Compound & System & Theory & Remark & ¹⁷O quadrupole coupling constant (C_Q) [MHz] & EFG tensor asymmetry \\
\hline
amorphous InGaZnO4 & O atom (bonded to 1 Ga and 2 Zn; 2.13 Å from the defect) at interstitial H (charge -1; as a hydroxyl; nearest metals Zn at 2.4 Å, Zn at 2.6 Å, In at 2.8 Å, In at 2.8 Å and In at 2.9 Å) & r²SCAN & such values missed their lab check; a learned potential made the glass; it may ionize in a larger cell; metals trap two of the electrons, and in HSE06 such forms are almost never as stable as charge +1 & 4.98 & 0.43 \\